DFT results

r²SCAN+rVV10 run on MoGe3P5 [P21/m] finished: crystal density = 4.34 g cm⁻³, formation energy ΔEcp relative to the most competing phases = 118 meV/atom, cohesive energy (E_coh) = 4.10 eV atom⁻¹, DOS(EF) = 0.07 per eV per atom